Simulation summary

Calculations on Be3TeSe2 (space group Cmc21, orthorhombic) with r2SCAN+rVV10 yield an elastic shear modulus of 51 GPa and a modulus of elasticity in tension of 124 GPa.